Crystal, Symmetry, Case, Functional, Remark, Result
oxygen vacancy with incorporated sulfur near the interface between amorphous Al2O3 and the amorphous InGaZnO4 beneath it, -, "d_int = 2.0 Å (in a-Al2O3, from interface #1)", HSE06, one site in one model; this method missed its lab check, transition level above valence band of amorphous InGaZnO4 (+2/0) 2.14 eV
gaseous ZnMe(OAc), -, name: (acetato)(methyl)zinc, PBE0-D3(BJ)//ωB97X-D3(BJ), not checked against measurements, vertical ionization energy 9.98 eV; adiabatic ionization energy 9.47 eV
gas-phase dissociation SiH2(NMe3)⁺ → SiH2 + NMe3⁺, -, -, ωB97M-V//ωB97X-D3(BJ), not checked against measurements, dissociation energy at 0 K 2.43 eV
wurtzite GaN with 50% Sc on the cation sublattice, -, "film orientation (0001), biaxial strain +1%, one Ga24Sc24N48 SQS, switching path: uniform, via layered hexagonal", LDA, -, spontaneous polarization (half the charge switched along c) 89.1 μC/cm²
a-GaZnO (Ga:Zn = 1:1), -, "Zn atom (bonded to 4 O; 3.08 Å from the defect) at an O vacancy holding one H (charge -1; as H on metal; the missing O was bonded to 2 Ga and 1 Zn; nearest metals Ga at 1.9 Å, Zn at 1.9 Å, Ga at 2.4 Å, Zn at 3.2 Å and Ga at 3.3 Å)", HSE06 on r2SCAN geometries, "such values missed their lab check; a learned potential made the glass; metals trap two of the electrons, and in HSE06 such forms are almost never as stable as charge +1", quadrupole coupling C_Q of ⁶⁷Zn -22.1 MHz
amorphous-phase AlN, -, "one H2 molecule, guest in the most stable position of one cell, its centre 1.98 Å from the nearest atom of the empty glass, nearest guest–host pair H–Al at 1.95 Å", r2SCAN+rVV10, "not checked against measurements; a learned potential made the glass; for the intact gas, which may also react with the glass", "solution energy (from the free gas, negative if bound) 0.66 eV; zero-point correction to the solution energy 0.17 eV"
clean TiN (100) facet, -, "reaction HCOOH → O2CH* + H* (by O-H scission, with the H going to the surface's N), in-plane cell area 1.16 nm²", rev-vdW-DF2//r2SCAN+rVV10, not checked against measurements, reaction energy (from the separated reactants to the adsorbed products) -1.58 eV
the reaction Pt(CH3)3(Cp)* → Pt(cyclo[CCHCHCHCH])(CH3)3* + H* on Si-terminated PtSi(011) (axes b < a < c), -, -, optB88-vdW//rev-vdW-DF2, the same calculation in rev-vdW-DF2 missed its lab check, activation barrier from the adsorbed reactant 0.68 eV; energy of the transition state relative to the gas-phase reactant -0.23 eV
α-cristobalite SiO2(101) with 4.9 single silanols per nm², -, "Ge atom (bonded to 4 F, and to O of the surface) of intact adsorbed GeF4, coverage 0.61 per nm²", PBEsol ΔSCF on r2SCAN+rVV10 geometries, "not checked against measurements; a 3p hole stands in for the 3d one; at best metastable, as a reacted form is lower", core-level Ge 3d5/2 binding-energy shift (relative to Ge bonded to 4 F in gaseous GeF4) -1.83 eV
YAl3N4, Cm, "As on Al's site, an ordered alloy, on the 2a site with 4 N neighbours at a mean 1.96 Å", G0W0@r2SCAN + r2SCAN relaxation energies, the host's gap may be too narrow; not converged with the cell's size; not checked against measurements, transition level above valence band (+2/0) 1.88 eV; transition level above valence band (0/-2) 2.99 eV
LaI2, I4/mmm, relaxed using the r2SCAN functional, LAK + Boltzmann transport with a constant mean free path, "not checked against measurements; without dispersion, so weakly bound layers or chains may lie too far apart", "transverse orbital magnetoresistance Δρ/ρ (averaged over three axes, with field times mean free path at 100 T nm) 0.27 %; transverse orbital magnetoresistance Δρ/ρ (averaged over three axes, with field times mean free path at 1000 T nm) 17 %; longitudinal orbital magnetoresistance Δρ/ρ (averaged over three axes, with field times mean free path at 100 T nm) 0.28 %; longitudinal orbital magnetoresistance Δρ/ρ (averaged over three axes, with field times mean free path at 1000 T nm) 16 %"
loss of NH2⁺ from gaseous Ge(NH2)2⁺ to leave neutral Ge(NH2), -, -, ωB97M-V//ωB97X-D3(BJ), not checked against measurements, dissociation energy at 0 K 6.02 eV
dissociation of adsorbed CHCHC into adsorbed CHC and CH on the Si-terminated TaSi2(10-12) surface, -, -, optB88-vdW//rev-vdW-DF2, not checked against measurements; the surface itself rearranges, reaction energy (each species adsorbed separately) 0.26 eV
rutile TiO2, P4_2/mnm, "hydrogen in an interstitial position, charge 0, spin 1/2, about C1 symmetry, nucleus: Ti with 6 O at 1.91 to 2.00 Å, 3.5 Å from the atom with the most spin", r2SCAN on HSE06 geometries, "not checked against measurements; the sign means little, as η is near 1", quadrupole coupling eQVzz/h of ⁴⁷Ti -12.0 MHz
"Cu2O(100) surface bearing 5.6 bridging OH groups per nm², representing the native oxide of copper", -, "reaction C3H9OSi* + H* → C3H10OSi at a full inhibitor layer of (dimethylamino)trimethylsilane (bound by SiMe3(NMe2) + H* → SiC3H9* + C2H7N; 2.8 per nm²), in-plane cell area 1.43 nm²", r2SCAN+rVV10, an unconfirmed saddle, Bader charge of the reacting H atom at the transition state 0.62 e
ZrBr4 crystal, -, "molecular crystal, space group Pa-3, 8 formula units per primitive cell, hypothetical packing copied from the Ti analogue", r2SCAN+rVV10//rev-vdW-DF2, "the same calculation in rev-vdW-DF2 missed its lab check on differences between like compounds; the real compound may be bridged, and far less volatile", static sublimation energy (no vibrations) 62.5 kJ/mol; sublimation enthalpy at 298 K 57.5 kJ/mol
reduced-density amorphous InGaZnO4 (ρ = 4.75 g cm⁻³), -, "O atom (bonded to 1 In, 1 Ga and 1 Zn at 1.78 to 2.14 Å), quenched, defect-free, sample ID 5", LAK on r2SCAN geometries, "such values missed their lab check; a learned potential made the glass; the sign means little, as η is near 1", quadrupole coupling C_Q of ¹⁷O 3.44 MHz
gas-phase dissociation AlH3(NCMe) → AlH2(NCMe) + H, -, NCMe: acetonitrile, PBE0-D3(BJ)//ωB97X-D3(BJ), not checked against measurements, bond dissociation energy at 0 K 3.17 eV
AlIr, Pm-3m, "free-standing [110] NW (diameter 1.53 nm), 58-atom Al29Ir29 repeat unit", PBEsol on rescaled r2SCAN geometries, this method missed its lab check on elements' work functions, work function 4.56 eV
a-HfO2 with an OH site density of 6.7 sites/nm², -, "reaction Hf(NMe2)4 → HfC8H24N4(H)* (in which the surface's O-H bond parts, with what it took from the surface in brackets; Hf(NMe2)4 = tetrakis(dimethylamido)hafnium) at a full inhibitor layer of pivalic acid (bound by tBuCOOH + OH* → C5H9O2* + H2O; 3.3 per nm²), 1.19 nm² supercell, gas pressure 10 Pa", transition-state theory on optB88-vdW//r2SCAN+rVV10, not checked against measurements; an unconfirmed saddle; one patch of a glass that a learned potential made; with estimated vibrations, log10 of the rate constant of the reaction from the adsorbed state in s⁻¹ (250 °C) -7.0
"bare CoSi2(111), ending in a Si-Co-Si trilayer", -, "Si atom (in CH3Cl2Si; bonded to C and 2 Cl, and to Co of the surface) of reacted SiMeCl3 (split into CH3Cl2Si (on Co and Si) and Cl (on Co and Si)), coverage 0.91 per nm²", PBEsol ΔSCF on r2SCAN+rVV10 geometries, not checked against measurements; other products may be lower, "core-level Si 2p3/2 binding-energy shift (relative to Si bonded to C and 3 Cl in gaseous SiMeCl3, after adding the adsorbate-free surface's work function) -2.76 eV"
gaseous CoH2, -, name: cobalt dihydride, ωB97M-V//ωB97X-D3(BJ), -, Co 3d share of the extra electron's orbital in the relaxed anion 66 %; Co 4s share of the extra electron's orbital in the relaxed anion 32 %; root-mean-square radius of the extra electron's orbital in the relaxed anion 1.4 Å
atomic H coadsorbed with 7.8 preadsorbed CO per nm² on Ir(111), -, slab cell with a surface area of 1.03 nm², rev-vdW-DF2, -, net Bader charge on the adsorbate -0.08 e; work function change on adsorption 0.00 eV; highest harmonic wavenumber of the adsorbate 2103 cm-1
CH3C(CH)CH adsorbed on Mo(321), -, -, optB88-vdW//rev-vdW-DF2, the same calculation in rev-vdW-DF2 missed its lab check, formation energy (against CH4(g) and H2(g)) 2.10 eV
TiO2 with a rutile-type crystal structure, -, "(111) film of C2/c symmetry, in-plane lattice interpolated 25% of the way from unstrained to SnO2, rutile prototype axes a ≤ b", LDA, the same calculation in PBEsol on the r2SCAN+rVV10 structure missed its lab check; its symmetry isn't settled, optical permittivity along a 7.36; optical permittivity along b 7.36; optical permittivity along c 8.94
spinel Rh2CuS4, Fd-3m, relaxed using the r2SCAN functional, HSE06, -, ballistic conductance per area (across the (001) plane) 0.264 ×10¹⁵ S/m²; ballistic conductance per area (across the (110) plane) 0.310 ×10¹⁵ S/m²; ballistic conductance per area (across the (111) plane) 0.335 ×10¹⁵ S/m²
dissociation of adsorbed SiI2N(CH3)2 into adsorbed N(CH3)2 and SiI2 on the Si-terminated NbSi2(10-12) surface, -, -, rev-vdW-DF2, -, N-Si distance in the transition state (breaking bond) 2.74 Å; magnitude of the transition state's imaginary frequency (rigid slab) 136 cm-1; net Bader charge on the adsorbate in the transition state -0.89 e; zero-point correction to the forward barrier -0.04 eV
β-Ga2O3, C2/m, "C on O's site, on the O site with 3 Ga neighbours at a mean 1.87 Å, net spin 1 μB at charge +1 and 0 μB at charge 0", DD-r2SCAN, one charge is never the lowest (negative U); such values missed their lab check, vertical emission energy if radiative (electron capture at charge +1) 1.23 eV; vertical photoionization energy (electron release from charge 0) 4.24 eV
a-Ta2O5 with an OH site density of 4.7 sites/nm², -, "acetic acid adsorbed, in-plane cell area 1.27 nm²", transition-state theory on HSE06-D3(BJ)//r2SCAN+rVV10, not checked against measurements; one patch of a glass that a learned potential made; the slab has a lower form, Arrhenius activation energy of molecular desorption (250 °C) 1.46 eV; log10 of the rate constant of molecular desorption in s⁻¹ (150 °C) 0.8; log10 of the rate constant of molecular desorption in s⁻¹ (250 °C) 4.1; log10 of the rate constant of molecular desorption in s⁻¹ (350 °C) 6.3; log10 of the rate constant of molecular desorption in s⁻¹ (450 °C) 7.9
4H-SiC, -, "fluorine in an interstitial position next to fluorine incorporated on the carbon sublattice, 4H polytype, charge +1, spin 1/2, on the quasi-cubic site of C, about C1 symmetry, nucleus: Si with 4 C at 1.89 to 1.91 Å, 3.26 Å from the atom with the most spin", HSE06, probably depends on the cell's size, net spin on the atom (in its Voronoi cell) 0.017 electrons; net s spin on the atom (in its PAW sphere) 0.014 electrons; net p spin on the atom (in its PAW sphere) 0.001 electrons; net d spin on the atom (in its PAW sphere) 0.001 electrons
fragmentation of surface-bound HI into adsorbed H and I atoms on the Ni-terminated (100) facet of δ-Ni2Si (Miller indices for b < a < c), -, -, RPBE//rev-vdW-DF2, the saddle is mainly another motion than the bond's breaking, activation barrier from the adsorbed reactant 0.08 eV; energy of the transition state relative to the gas-phase reactant -0.25 eV
the product complex of the gas-phase protolysis Mo(CH2CHCH2)Cp(CO)2 + CH3OH → Mo(CH2CHCH2)(CH3O)(CO)2 + CpH, -, singlet, ωB97X-D3(BJ), -, entropy at 298 K and 1 bar relative to the separated reactants -173.2 J/(mol K); total Hirshfeld charge on the first reactant's atoms 0.32 e